Calculated properties

Compound  Symmetry  Theory  NN Pd–Pd separation [angstrom]  NN Ca–Pd separation [angstrom]
CaPd3  R-3m  r2SCAN  2.65  3.05